Calculated properties

freestanding (001)-oriented brookite (Pbca) TiO$_2$ film 6 cation layers thick, 3 adsorbed H$_2$O per face per 50 Å² surface unit cell, indices based on a 9.2 × 5.4 × 5.1 Å unit cell | r²SCAN+rVV10 (remark: not checked against measurements; sensitive to the arrangement of H) | absolute difference in E$_{vac}$ between the top and bottom surfaces 0.00 eV | ionization energy shift with respect to the bare film (referenced to the bulk band edge, average of both faces) -0.56 eV
unsupported (112) nanosheet comprising 8 cationic layers of t-Hf$_{0.5}$Zr$_{0.5}$O$_2$ (P42/nmc), indexed using lattice parameters 3.6, 3.6 and 5.2 Å, Hf planes alternating with Zr planes, 3 O-to-NH exchange(s) per 37 Å² on each of the two surfaces | r²SCAN on r²SCAN+rVV10 geometries (remark: not checked against measurements; sensitive to the arrangement of H) | absolute difference in E$_{vac}$ between the top and bottom surfaces 0.00 eV